DFT results

P6₃/mmc Ta₂GaC (0001) deposited on C2/m As₂Te₃ (100) | r2SCAN+rVV10 with HSE06 band edges (remark: this method failed a lab check: a barrier's change between two metals on one substrate) | electron barrier 0.34 eV | hole barrier 0.32 eV